DFT results

- Al₄Ga₂P₃Sb₃ (space group No. 115): DFT (LDA) calculated band gap 0.39 eV
- AuRh (space group No. 141): DFT (r2SCAN) magnetic moment 0.56 μB/atom